Q: What does LAK + Boltzmann transport with a constant mean free path give for parkerite (Ni$_3$Bi$_2$S$_2$) (crystal structure from r²SCAN, lattice constants ordered c < b < a) (remark: not checked against measurements)?
A: The orbital contribution to the transverse MR ratio (3-axis avg., B·λ = 100 T·nm) is 1.3 %, the orbital contribution to the transverse MR ratio (3-axis avg., B·λ = 1000 T·nm) is 40 %, the orbital Δρ$_∥$/ρ$_0$ averaged over three axes at Bℓ = 100 T·nm is 0.70 % and the orbital Δρ$_∥$/ρ$_0$ averaged over three axes at Bℓ = 1000 T·nm is 17 %.

Task: estimate the transition-state theory on ωB97M-V//r²SCAN+rVV10 result for acetylacetone (enol) adsorbed on AlN(0001) with three NH$_2$ and one NH$_3$ per four surface Al atoms (cell footprint 1.00 nm²) (remark: not checked against measurements; the polar slab has an unscreened field).
Answer: Arrhenius activation energy E$_a$,des for desorption of the intact molecule, T = 250 °C 0.58 eV, decadic logarithm of the molecular desorption rate constant in s⁻¹ at 150 °C 9.9, decadic logarithm of the molecular desorption rate constant in s⁻¹ at 250 °C 11.3, decadic logarithm of the molecular desorption rate constant in s⁻¹ at 350 °C 12.1 and decadic logarithm of the molecular desorption rate constant in s⁻¹ at 450 °C 12.8

Task: estimate the LC-ωPBE-D3(BJ)/SMD//B3LYP-D4 with no outer waters result for the aqueous equilibrium [Sr(H2O)9]²⁺ + NO3⁻ ⇌ [Sr(NO3)(H2O)8]⁺ + H2O (ligand, in any protonation state: nitrate) (remark: the same calculation in ωB97M-V/SMD missed its lab check; the method's mean absolute error on like measurements is 8.8 log units).
Answer: log10 K$_{assoc}$ at T = 25 °C -0.7

Task: estimate the r²SCAN-D4//ωB97X-D3(BJ) result for the gas-phase dissociation SiBr(OMe)2 → SiBr(OMe) + OCH3 (remark: not checked against measurements).
Answer: dissociation energy at 0 K 2.94 eV

Task: estimate the r2SCAN result for an O atom (bonded to 1 In, 1 Ga and 2 Zn; 3.32 Å from the defect) at an O vacancy holding one H (charge -1; as H on metal; the missing O was bonded to 3 In and 1 Zn; nearest metals Zn at 1.6 Å, In at 1.9 Å, In at 2.4 Å, In at 2.4 Å and Ga at 3.5 Å) in a-InGaZnO$_4$ (remark: not checked against measurements; a learned potential made the glass; metals trap two of the electrons, and in HSE06 such forms are almost never as stable as charge +1; without the cell's charged background, about 0.2 eV higher per unit of positive charge; with the core hole its sign may differ).
Answer: initial-state O 1s core-level shift (CLS) from the mean O binding energy in the defect-free film 0.79 eV and initial-state ΔBE(O 1s) vs. the same atom without the defect 0.12 eV

Task: estimate the r²SCAN on r²SCAN+rVV10 geometries result for a surface N atom (bonded to 2 H and Si, and to Hf of the adsorbate; 0.1 Å above the adsorbate-free surface's top heavy atom) beside the adsorbed product of the step N-H* + HfCl4 → N-HfCl3* + HCl on Si(100)-(2×1) slab with one NH$_2$ at the same end of every dimer in a row and one H at the opposite end (0.85 nm⁻² coverage) (remark: the product may have lower forms).
Answer: N Bader charge (ground state) -1.62 e and net Bader charge of the core-ionized nitrogen atom, core-hole charge included -1.46 e

Q: What does rev-vdW-DF2//r²SCAN+rVV10 give for the reaction GeH4(g) → GeH3* + H* (dissociative adsorption; GeH3 goes to the Ge atom and H to the Sn atom) at the two atoms of one dimer (bare Ge and bare Sn) on otherwise H-saturated Ge(001)(2×1) (cell cross-section 2.56 nm² parallel to the surface) (remark: r2SCAN+rVV10 missed its lab check on barriers)?
A: The activation energy with respect to the adsorbed reactant is 1.04 eV, the E$_{TS}$ relative to separated reactants is 0.74 eV and the overall kinetic barrier (largest cumulative energy climb between any state and a later one) is 1.04 eV.

Task: estimate the ωB97M-V//ωB97X-D3(BJ) result for the gas-phase dissociative ionization e⁻ + GaMe2(dmae) → GaMe(dmae) + CH3⁺ + 2 e⁻ (dmae: 2-dimethylaminoethoxo) (remark: not checked against measurements).
Answer: minimum energy thermochemically required for the reaction at 0 K 13.06 eV

Q: What does RPBE//rev-vdW-DF2 give for the reaction Rh(cod)(Cp)* → Rh(Cp)* + cod* on Rh(111) precovered with 5.1 O per nm² (1.57 nm² cell, cod: 1,5-cyclooctadiene) (remark: any barrier to entering the layer is left out; DFT didn't follow the whole path)?
A: The transition-state energy relative to the gas-phase reactant is 2.19 eV.

Task: estimate the rev-vdW-DF2 result for the elementary step *CH$_4$ → *CH$_3$ + *H on the Si/Ti-terminated (131) facet of TiSi$_2$ (C54 structure, a < b < c) (remark: not checked against measurements).
Answer: reaction energy with each species adsorbed separately 0.33 eV

Task: estimate the LDA result for rock salt AlN with Be on 2.08% of the cation sites and O on 2.08% of the anion sites (stress-free, one quasi-random Al47BeN47O cell) (remark: the same calculation in HSE06 missed its lab check).
Answer: calculated VBM–CBM gap (counting any defect levels) 4.7 eV

Q: What does PBE0-D3(BJ)/SMD//B3LYP-D4 with no outer waters and a literature proton hydration energy give for the reaction [Cu(H2O)4]⁺ ⇌ [Cu(OH)(H2O)] + 2 H2O + H⁺ in aqueous solution (remark: the same calculation in ωB97M-V/SMD missed its lab check; the method's mean absolute error on like measurements is 4.1 log units)?
A: The dissociation constant (pKa, 25 °C) is 7.3.

Q: What does r²SCAN+rVV10//rev-vdW-DF2 give for cyclo[CH(SiCl3)CHCHCHCH] adsorbed on Si-terminated ZrSi2(021) (axes c < a < b) (remark: the same calculation in rev-vdW-DF2 missed its lab check on binding energies)?
A: The harmonic ΔG$_{ads}$ at 200 °C, 10 Pa is -0.18 eV, the harmonic ΔG$_{ads}$ at 300 °C, 10 Pa is 0.12 eV and the harmonic ΔG$_{ads}$ at 400 °C, 10 Pa is 0.43 eV.

Task: estimate the r²SCAN-D4/SMD//B3LYP-D4 with 12 explicit outer waters result for the aqueous equilibrium [WO3(OH)]⁻ + C2H4O2 + H2O ⇌ [WO2(C2H3O2)(OH)2(H2O)]⁻ (ligand, in any protonation state: acetate) (remark: not checked against measurements, and ωB97M-V/SMD's mean absolute error on binding constants is 1.8 log units).
Answer: decadic logarithm of K$_{eq}$ at 25 °C 1.4

Q: What does r²SCAN ΔSCF on HSE06 geometries give for a Ga atom (bonded to 4 N at 1.95 Å; 5.9 Å into the GaN from the interface at the Ga face (0001) of GaN) in a stack of SiO$_2$ on polar GaN surfaces (remark: atoms' shifts narrowly missed their lab check; one small model of the interface)?
A: The ΔE$_B$(Ga 2p) referenced to the average line position inside the GaN is 0.00 eV.

Task: estimate the ωB97X-D3(BJ) result for gaseous Pt(CO)⁻ (doublet, anion of: carbonylplatinum).
Answer: net Hirshfeld charge on the Pt atom -0.67 e, CO ligand charge (Hirshfeld) -0.33 e, Hirshfeld N$_α$ − N$_β$ for the Pt atom 0.95 and Hirshfeld spin density on the CO ligand 0.05

Task: estimate the PW6B95-D3(BJ)//ωB97X-D3(BJ) result for the homogeneous gas reaction ScCl$_3$ + H → ScCl$_2$ + HCl (abstraction by H) (remark: the same calculation in ωB97M-V missed its lab check on transition metals' reaction enthalpies).
Answer: enthalpy change from reactants to products at 298 K 67.6 kJ mol⁻¹

Q: What does PBE0-D3(BJ)//ωB97X-D3(BJ) give for gaseous BI2 (name: boron diiodide) (remark: not checked against measurements)?
A: The first vertical ionization energy is 7.91 eV, the vertical EA is 0.90 eV, the EA_adiab is 1.73 eV and the anion vertical electron detachment energy (VEDE) is 2.54 eV.

Q: What does harmonic transition-state theory on optB88-vdW//rev-vdW-DF2 give for the reaction CCHCHCHCC* → CHCHCHC* + C2* on Al-terminated RuAl(100) (remark: the same calculation in rev-vdW-DF2 missed its lab check on barriers)?
A: The log10 k$_{fwd}$ (s⁻¹) at 200 °C is 5.9, the log10 k$_{fwd}$ (s⁻¹) at 300 °C is 7.3, the log10 k$_{fwd}$ (s⁻¹) at 400 °C is 8.3 and the log₁₀(k_−1/s⁻¹), reverse step, per site with θ = 1 for each reacting adsorbate, T = 300 °C is 9.9.

Q: What does ωB97X-D3(BJ) give for gaseous SeOBr⁺ (singlet, cation of: bromooxoselenium)?
A: The Se–O distance is 1.571 Å, the Se–Br distance is 2.209 Å and the Br–Se–O angle is 108 degrees.

Task: estimate the ωB97M-V//r²SCAN+rVV10 result for the reaction Al(NMe2)* + 2 F* → Al vacancy + AlF2(NMe2)(g) at a top Al atom (originally bonded to 5 F) on a-AlF$_3$ (simulation cell with a 1.39 nm² cross-section parallel to the surface) (remark: not checked against measurements; one site of one small amorphous model).
Answer: etch product desorption energy 4.20 eV

Task: estimate the r²SCAN+rVV10 result for the band of the antisymmetric N-H stretch of weakly hydrogen-bonded NH2 bonded to Si (2 modes per cell) at the reacting site before the step N-H* + SiH3(NiPr2) → N-SiH3* + HNiPr2 on β-Si$_3$N$_4$(0001) with surface densities of 6.0 nm⁻² for NH$_2$ and 6.0 nm⁻² for NH (cell covering 1.5 square nanometres).
Answer: mean bond distance of the stretching bonds 1.011 Å, k$_∥$ (Cartesian, interatomic, along the bond) 41.9 eV/Å² and hydrogen-to-nitrogen distance in the hydrogen bond 2.24 Å

Task: estimate the ωB97M-V//r²SCAN+rVV10 result for EtOH adsorbed on amorphous SiO2 with 4.1 Si-CH3 per nm² (coverage 0.69 per nm², intact) (remark: not checked against measurements; one small patch, and a learned potential made the glass).
Answer: E$_{ads}$ (negative for stable adsorption) -0.54 eV

Task: estimate the r²SCAN+rVV10 result for the band of the rock of CH2 bonded to C and N (mixed with the rock of CH3 bonded to C; the lower in wavenumber of 2 such; 2 modes per cell) at the reacting site after the step O-H* + Hf(NEtMe)4 → O-Hf(NEtMe)3* + HNEtMe on germanium (100)-(2×1) surface with one OH group and one hydrogen atom per dimer and the groups lined up on one side of the row (cell covering 1.3 square nanometres) (remark: the product may have lower forms).
Answer: harmonic band position averaged over modes with intensities as weights 796 1/cm and ν̃_harm with H replaced by ²H 588 1/cm

Task: estimate the DD-PBE0 result for F on O's site in amorphous In-Ga-Zn oxide (In:Ga:Zn = 1:4:1) (at an O site originally bonded to Ga at 1.88 Å, Ga at 1.89 Å, Ga at 2.00 Å) (remark: a learned potential made the glass; not checked against measurements; one site in one model; may include the glass's own relaxation; the ion has left its site, so it's more like an interstitial near a neutral vacancy; includes a lasting rearrangement of the glass).
Answer: transition level ε(-/+) measured down from the CBM 0.04 eV

Q: What does r²SCAN+rVV10 give for a single Ag atom adsorbed on a free-standing 1H-MoS$_2$ monolayer containing one substitutional Nb at one Mo site (remark: this method missed its lab check)?
A: The E$_{bind}$ at the most favourable binding site, free-atom reference, positive when bound is 2.34 eV, the transition-state energy for penetration relative to the free atom is 4.76 eV, the E$_f$ at the lowest-energy site (μ_Ag = bulk Ag) is 0.83 eV, the ΔE$_{TS}$ for passing through the sheet (ref. bulk Ag) is 7.93 eV, the ΔE$_{min}$ (ref. adatom on pristine sheet) is -1.47 eV and the energy of the penetration transition state referenced to the adatom on the pristine sheet is 5.63 eV.

Task: estimate the r²SCAN+rVV10 result for HfO$_2$ in the tetragonal P42/nmc phase with 6.25% lutetium and 6.25% tantalum substitution on the cation sublattice (zero pressure, one Hf$_{28}$Lu$_2$Ta$_2$O$_{64}$ SQS) (remark: the tetragonal cell is distorted, and is tetragonal only on average).
Answer: Born effective charge Z* of Lu (average) 3.95 e, Born effective charge Z* of Hf (average) 5.27 e, Born effective charge Z* of Ta (average) 6.13 e and Born effective charge Z* of O (average) -2.62 e

Q: What does PBEsol on r²SCAN+rVV10 geometries give for the anatase modification of TiO$_2$ (-0.5% biaxially strained (101) film, C2/m structure, axes as in the parent anatase cell) (remark: this method missed its lab check)?
A: The a-axis high-frequency permittivity ε$_∞$ is 6.82, the clamped-ion permittivity along the b axis is 6.92 and the clamped-ion dielectric constant in the c direction is 6.27.

Q: What does optB88-vdW//PBE0-D3(BJ) give for the gas-phase reaction N2H4 → NHNH + H2 (remark: not checked against measurements)?
A: The molar enthalpy of reaction at 298 K is 92.4 kJ mol⁻¹.

Task: estimate the r²SCAN+rVV10 result for aniline adsorbed on θ-TaN(0001), with a full layer of NH in the places of the next N (coverage 1.12 per nm², intact) (remark: not checked against measurements; an idealized termination).
Answer: E$_{ads}$ (negative for stable adsorption) -0.62 eV

Task: estimate the transition-state theory on ωB97M-V//r²SCAN+rVV10 result for the reaction O-H* + MoO2Cl2 → O-MoO2Cl* + HCl at a full inhibitor layer of hexafluoroacetylacetone (enol) (bound by Hhfac + OH* → C5HO2F6* + H2O; 2.7 per nm²) on a-Al$_2$O$_3$ slab with 7.2 surface OH per nm² (1.11 nm² slab cell, gas phase at 10 Pa) (remark: not checked against measurements; one patch of a glass that a learned potential made; the slab has a lower form; with estimated vibrations).
Answer: activation energy for reaction out of the adsorbed state from the Arrhenius equation at 400 °C 1.03 eV, log10 of the rate constant from the adsorbed state in s⁻¹ at 400 °C 3.9, log10(k$_{rev}$/s⁻¹) at 400 °C 8.2 and log10 of the probability of reaction per gas-surface collision at 400 °C -10.1

Task: estimate the LC-ωPBE-D3(BJ)/SMD//B3LYP-D4 result for the aqueous cleavage of the Si-O bond of Si(OSiH3)2(OH)-OSiH3 (a cluster model of SiO2) by HO2⁻ (keeping its O-O bond) (3 further explicit waters, etchant at 1 mol/L, associative path) (remark: this method missed its lab check).
Answer: ΔG‡ at 25 °C (maximum rise in G from the reactants or any prior minimum) 71.0 kJ mol⁻¹ and lg(k/s⁻¹) per bond from Eyring theory at 25 °C and c(etchant) = 1 mol/L 0.4